First-principles data

We ran r²SCAN+rVV10 on the reaction Ni(CF3COO)* + Cl* → Ni vacancy + NiCl(CF3COO)(g) at a top Ni atom (originally bonded to 5 Cl) on NiCl2(10-14) facet (cell area 1.44 nm²) (remark: not checked against measurements) and found that its desorption energy of the etch product is 3.42 eV.
When the reaction ZnCl2(NH3)* + 2 H* (on O) → Zn vacancy holding 2 H + ZnCl2(NH3)(g) at a top Zn atom (originally bonded to 3 O) on pristine wurtzite ZnO(10-10) (cell area 1.34 nm²) is calculated with ωB97M-V//r²SCAN+rVV10 (remark: not checked against measurements; a state may be metastable), the desorption energy of the etch product is 3.25 eV.
When the reaction Al(py)2* + 3 F* → Al vacancy + AlF3(py)2(g) (py = pyridine) at a top Al atom (originally bonded to 2 O and 2 F) on amorphous Al2O3 with 7.2 F per nm² (1.11 nm² cell) is calculated with ωB97M-V//r²SCAN+rVV10 (remark: not checked against measurements; a state may be metastable; crowded by its periodic images; one patch of a glass that a learned potential made; the surface is metastable, as it has a lower form), the desorption energy of the etch product is 3.14 eV.
When the reaction Co(THF)* + 2 Cl* → Co vacancy + CoCl2(THF)(g) at a top Co atom (originally bonded to 5 Cl) on CoCl2(10-14) (1.49 nm² cell) is calculated with rev-vdW-DF2//r²SCAN+rVV10 (remark: not checked against measurements), the desorption energy of the etch product is 2.11 eV.